DFT (r2SCAN) gives TaTe2 (P6_3/mmc) (wavelength: 633, thickness: 10) a lowest of the three principal plasma energies of 2.07 eV, a ratio of the second-largest to the largest principal plasma energy of 1, a reflectivity R(λ = 633 nm) of 32 %, a plasmonic figure of merit −ε′/ε″ at 633 nm of 0.00, a CIELAB lightness of 65 and a CIELAB a* of -1.